DFT-PBE run on orthorhombic TaNbO5 (Cmcm, No. 63) finished: calculated Eg = 1.33 eV
GLLB-SC run on trigonal BaSrMg4Sb4 (P-3m1, No. 164) finished: calculated Eg = 1.91 eV
DFT-r2SCAN run on orthorhombic Ti2NbN3 (Pmmm, No. 47), shear strain of +0.75% between the [001] and [010] directions finished: calculated Eg = 0.00 eV
DFT-PBEsol run on monoclinic Cd2Si2Sb3I3 (Cm, No. 8) finished: calculated Eg = 0.00 eV
SCAN run on PtPdSi2 (Pmc21), +3% shear strain between [010] and [100] finished: calculated Eg = 0.00 eV
optB88-vdW run on trigonal W2Se3Te (P3m1, No. 156) finished: calculated Eg = 0.80 eV
PBE+D3 run on trigonal Cd4SSe2Te (P3m1, No. 156), (0001) biaxial strain, ε = +1% finished: calculated Eg = 0.16 eV
GW (G₀W₀@PBE) run on rock-salt PbTe (Fm-3m), +2% uniaxial strain along [001] finished: calculated Eg = 1.16 eV; vs measured: unstrained PbTe (rock salt, Fm-3m): band gap 0.32 eV (300 K)